Calculated properties

Formula; Space group; System; Method; Remark; Result
alpha-aluminum(III) oxide; R-3c, rhombohedral; defect pair of Si incorporated on the Al sublattice and a vacant Al site, charge -2, atom: O with 1 Si at 1.76 Å and 2 Al at 1.80 to 1.81 Å, 1.8 Å from the defect; r²SCAN; -; "net Bader charge on O in the ground state -1.64 e; Bader charge difference Δq of O (defective minus pristine crystal) 0.03 e"
isolated Mn⁰–Lu⁰ atom pair; -; lowest electronic state found, classical scattering by the repulsive part of the potential, Mn striking Lu at rest, by laboratory energy; scalar-relativistic r²SCAN; not checked against measurements; "nuclear stopping cross section at 131 eV 181 eV Å²; nuclear stopping cross section at 394 eV 358 eV Å²; nuclear stopping cross section at 1314 eV 705 eV Å²; nuclear stopping cross section at 3942 eV 1170 eV Å²"
W; Im-3m; Si on W's site; r²SCAN; the same calculation in PBEsol missed its lab check; diagonal component of the isotropic elastic dipole tensor, P11 = P22 = P33 (positive for lattice expansion) -6.5 eV
interstitial F in amorphous In-Zn-O with an In/Zn atomic ratio of 5/1; -; mean over 3 sites with 2 In around the defect's anion, Fermi level at the conduction band minimum, against ½F2; HSE06; "a learned potential made the glass; not checked against measurements"; defect formation energy, q = -1 -2.88 eV